Computed values

compound, symmetry, theory, computed energy gap [eV]
AuZn5, "P-62m, no. 189", vdW-DF-C09, 0.00